DFT (PBEsol) run on In5AlN3As3 (space group P3m1) finished: cell volume per atom = 20.4 Å^3/atom
DFT (LDA) run on Cs2KZrOF5 (space group I4mm) finished: m_e* = 0.48 m₀